Q: What does vdW-DF2 give for HfCo6Sn [P4/mmm]?
A: The density of states within about 0.2 eV of the Fermi level is 1.395 states/eV per atom, the spin polarisation near the Fermi level is -70.68 % and the largest spin moment on one atom is 1.126 μB.